r2SCAN+rVV10 run on Ta2MgN4 [Cmcm] finished: volume = 11.0 A^3/atom
r2SCAN meta-GGA run on Hg4CdSe5 [I-4] finished: volume = 29.4 A^3/atom